Simulation summary

| formula | symmetry | functional | result |
|---|---|---|---|
| AlIn2N3 | Cmcm | rev-vdW-DF2 | D$_{calc}$ 6.158 g cm⁻³; mean nearest-neighbor separation 2.008 Å; lattice parameter a 3.563 Å; cell parameter along the b axis 18.77 Å; lattice constant c 4.816 Å; average nearest-neighbor distance at the 3-coordinate In site 2.137 Å |
| ScInO$_3$ | R$\bar{3}$c, No. 167 | DFT (r2SCAN) | D$_{calc}$ 5.601 g cm⁻³; mean nearest-neighbor separation 2.052 Å; lattice parameter a 5.509 Å; lattice constant c 14.06 Å; average nearest-neighbor distance at the 6-coordinate Sc site 2.101 Å |